{"compound": "Co-Pt-Ni compound CoPt2Ni", "space_group": "I4/mmm", "system": "(1 0 0)-oriented surface, thickness t = 9.4 Å", "method": "DFT-PBEsol", "magnetic moment per atom [μB per atom]": 0.85}
{"compound": "scheelite GdNbO4", "method": "PBEsol+SOC", "magnetic moment per atom [μB per atom]": 1.16}
{"compound": "Co-Ni-Ag compound Co3Ni2Ag", "space_group": "P-6m2", "system": "(11-20)-oriented surface, thickness t = 3.8 Å", "method": "DFT-PBEsol", "magnetic moment per atom [μB per atom]": 1.17}
{"compound": "nickel rhenium oxide (NiRe2O8)", "space_group": "P-3m1", "method": "r²SCAN+rVV10", "magnetic moment per atom [μB per atom]": 0.18}
{"compound": "FeNi4Al3", "space_group": "Cmmm", "method": "HISS", "remark": "not the ground state", "magnetic moment per atom [μB per atom]": 0.61}
{"compound": "rock-salt DySe", "method": "DFT-PBEsol", "magnetic moment per atom [μB per atom]": 2.22}
{"compound": "Sc-Co-Cu-Au compound Sc2Co3CuAu3", "space_group": "Cm", "method": "BEEF-vdW", "magnetic moment per atom [μB per atom]": 0.36}
{"compound": "Mn-Fe-Co compound Mn3Fe3Co", "space_group": "R3m", "system": "(11-20)-oriented surface, thickness t = 4.9 Å", "method": "DFT-r2SCAN", "remark": "not the ground state", "magnetic moment per atom [μB per atom]": 3.25}
{"compound": "potassium vanadium bromide (K2VBr6)", "space_group": "C2/m", "method": "r²SCAN+D3(BJ)-ATM", "magnetic moment per atom [μB per atom]": 0.11}
{"compound": "Mo-Fe-Al compound MoFe2Al", "space_group": "Fm-3m", "system": "(1 1 0)-oriented surface, thickness t = 10.2 Å", "method": "DFT (LDA)", "remark": "not the ground state", "magnetic moment per atom [μB per atom]": 0.00}
{"compound": "Co-Pd-Ni compound Co6Pd2Ni", "space_group": "C2/m", "method": "DFT-PBEsol", "magnetic moment per atom [μB per atom]": 1.27}
{"compound": "iron silicide (Fe3Si)", "space_group": "P63/mmc", "system": "(0001)-oriented surface, thickness t = 8.1 Å", "method": "HSEsol", "magnetic moment per atom [μB per atom]": 2.02}
{"compound": "Fe4Pt5", "space_group": "I4/mmm", "system": "(110) surface, 11.4 Å film", "method": "DFT-r2SCAN", "magnetic moment per atom [μB per atom]": 1.70}
{"compound": "TaMnFeSn", "space_group": "F-43m", "system": "(110) surface, 8.6 Å film", "method": "DFT-PBEsol", "magnetic moment per atom [μB per atom]": 0.49}
{"compound": "Ir-Rh compound Ir3Rh", "system": "(111)-cut slab, ~9 Å thick, outermost Rh replaced by Fe", "method": "DFT-PBEsol", "remark": "doubtful", "magnetic moment per atom [μB per atom]": 0.31}
{"compound": "BaWFeP2", "space_group": "I-4m2", "method": "PBEsol+SOC", "magnetic moment per atom [μB per atom]": 0.42}
{"compound": "manganese hafnium fluoride (MnHfF6)", "space_group": "R-3", "system": "(10-10)-oriented surface, thickness t = 8.3 Å", "method": "DFT-r2SCAN", "magnetic moment per atom [μB per atom]": 0.62}
{"compound": "Pr-Pd-Ga compound PrPdGa", "space_group": "Pnma", "method": "TASK", "magnetic moment per atom [μB per atom]": 0.79}
{"compound": "magnesium manganese bromide (Mg2MnBr6)", "space_group": "P-31m", "method": "SCAN+rVV10", "magnetic moment per atom [μB per atom]": 0.56}
{"compound": "CePtZn", "space_group": "Pnma", "method": "DFT-PBEsol", "remark": "doubtful", "magnetic moment per atom [μB per atom]": 0.00}
{"compound": "Tb2O3", "space_group": "P-3m1", "system": "(0001) surface, 5.8 Å film", "method": "PBEsol+U", "magnetic moment per atom [μB per atom]": 2.40}
{"compound": "ZrNi5Pt3", "space_group": "Imm2", "method": "DFT-r2SCAN", "magnetic moment per atom [μB per atom]": 0.36}
{"compound": "iron arsenide (Fe3As)", "space_group": "P63/mmc", "method": "DFT-r2SCAN", "magnetic moment per atom [μB per atom]": 2.05}
{"compound": "Fe-Co-Ni-Pd compound FeCo4Ni2Pd", "space_group": "Pm", "method": "DFT-r2SCAN", "magnetic moment per atom [μB per atom]": 1.50}